Calculated properties

BaCuSn2 [Cmcm] by LDA -> total magnetic moment per atom 0.00 μB/atom
Au2Pt7 [#162] by r2SCAN+rVV10 -> total magnetic moment per atom 0.00 μB/atom
cementite-type Pd3P by r²SCAN -> total magnetic moment per atom 0.00 μB/atom
kesterite-type copper zinc germanium sulfide by HSE06 -> total magnetic moment per atom 0.00 μB/atom
ZrTiInN [P-3m1] by HSE06 -> total magnetic moment per atom 0.04 μB/atom
SbAsTe3 [#11] by r2SCAN+rVV10 -> total magnetic moment per atom 0.00 μB/atom
Cu6La2Sr [#191] by r²SCAN -> total magnetic moment per atom 0.00 μB/atom
orthorhombic calcium metagermanate perovskite by r2SCAN+rVV10 -> total magnetic moment per atom 0.00 μB/atom
WLa6O12 [#148] by HSE06 -> total magnetic moment per atom 0.00 μB/atom
CaNaAsO4 [#62] by r²SCAN -> total magnetic moment per atom 0.00 μB/atom
thortveitite-type cadmium pyroarsenate by r2SCANh -> total magnetic moment per atom 0.00 μB/atom
Ag2CaS2 [#141] by r2SCAN+rVV10 -> total magnetic moment per atom 0.00 μB/atom
AlRh3Y2 [#166] by r²SCAN -> total magnetic moment per atom 0.00 μB/atom
Cu2CdSiS4 [Pmn21] by r²SCAN -> total magnetic moment per atom 0.00 μB/atom
Lu4Al2O9 (LuAM) [#14] by r²SCAN -> total magnetic moment per atom 0.00 μB/atom
monoclinic lead chromate by r²SCAN -> total magnetic moment per atom 0.00 μB/atom
MoTi3N4 [#221] by HSE06 -> total magnetic moment per atom 0.14 μB/atom
Pb4Tl5 [#139] by r²SCAN -> total magnetic moment per atom 0.00 μB/atom
Y2SiTe [#166] by HSE06 -> total magnetic moment per atom 0.00 μB/atom
Be2CaN2 [#140] by rev-vdW-DF2 -> total magnetic moment per atom 0.00 μB/atom
SnMg3Y4 [#229] by r²SCAN -> total magnetic moment per atom 0.00 μB/atom
CuLa4 [#12] by r²SCAN -> total magnetic moment per atom 0.00 μB/atom
Ni4Zn3Sb2O12 [#15] by r2SCAN+U -> total magnetic moment per atom 0.00 μB/atom
Ba3Lu2O6 [Cmce] by HSE06 -> total magnetic moment per atom 0.00 μB/atom
TiMoP3O12 [#161] by r²SCAN (remark: the magnetic order is undecided) -> total magnetic moment per atom 0.06 μB/atom
TiBa2S4 [#62] by r²SCAN -> total magnetic moment per atom 0.00 μB/atom
Mg2CdO3 [P-3m1] by r2SCAN0 -> total magnetic moment per atom 0.00 μB/atom
InO (indium monoxide) [#139] by r²SCAN -> total magnetic moment per atom 0.00 μB/atom
AlMn2Si2 [#12] by r²SCAN -> total magnetic moment per atom 0.80 μB/atom
Al2Mn3Ge [#12] by r²SCAN -> total magnetic moment per atom 0.00 μB/atom
Ti3C2 [#164] by r²SCAN -> total magnetic moment per atom 0.00 μB/atom
Cr2NiTe4 [#227] by r²SCAN -> total magnetic moment per atom 0.71 μB/atom